According to PBE, monoclinic ordered Hf0.25Ti0.75O2 in No. 12 (+2.25% shear, axes [100] and [010]) has a computed bandgap of 1.99 eV.

According to PBEsol, trigonal Au2CuIn3Sn6 in No. 156 (+0.8% equibiaxial strain in (0001)) has a computed bandgap of 0.00 eV.

At the GW (G₀W₀@PBE) level, Li2AgCl3 in Immm (+2.4% biaxial strain in the (100) plane) shows a computed bandgap of 4.50 eV.

According to PBE, a 2D slab of lead(II) oxide has a computed bandgap of 2.72 eV.

According to GW (G₀W₀@PBE), monoclinic Al2GeSiO7 in No. 8 has a computed bandgap of 6.48 eV.

According to PBE, orthorhombic MoCr2Si6 in No. 21 (-0.5% equibiaxial strain in (010)) has a computed bandgap of 0.25 eV.

At the revPBE+D3(BJ) level, BaSnF4 in P4/nmm (+3% uniaxial strain along [110], other dimensions held) shows a computed bandgap of 3.57 eV.

At the GW (G₀W₀@PBE) level, trigonal SnTiS4 in No. 156 (at the lattice parameters of SnGeS4) shows a computed bandgap of 1.33 eV.

At the PBEsol level, tetragonal Co2FeCd in No. 123 shows a computed bandgap of 0.00 eV.

Measurements on Ga0.6In0.4P (alloy, F-43m) find an optical gap of 1.85 eV (approximate, 3.5-4 nm film made by ion implantation on GaP(111), optical absorption). According to LDA, In2Ga3P5 in R3m has a computed bandgap of 0.66 eV.

According to WC, Sr2HfSnO6 in I4/m has a computed bandgap of 4.05 eV.

At the PBE0@PBE level, rhombohedral Li8HfO6 in No. 148 (-2.4% equibiaxial strain in (11-20)) shows a computed bandgap of 8.05 eV.

According to PBEsol, Mg2CdZn3O6 in P3m1 (+1.2% biaxial strain in the (11-20) plane) has a computed bandgap of 1.19 eV.

At the PBE+D3(BJ) level, rhombohedral NbSSe in No. 160 (-0.8% equibiaxial strain in (0001)) shows a computed bandgap of 0.00 eV.

At the GLLB-SC level, a 2D slab of CdTiCl6 (under an in-plane biaxial strain of +0.8%) shows a computed bandgap of 3.68 eV.

In the lab, PtFe (P4/mmm) shows a band gap of 0 eV (metallic, no gap). According to r2SCAN+rVV10, cubic PtFe in No. 221 (remark: not the ground state) has a computed bandgap of 0.00 eV.